Computed values

gaseous LiI⁺, doublet, cation of: lithium iodide; ωB97X-D3(BJ); Hirshfeld charge on the Li atom 0.71 e; Hirshfeld charge on the I atom 0.29 e; Hirshfeld spin population on the Li atom 0.03; Hirshfeld spin population on the I atom 0.97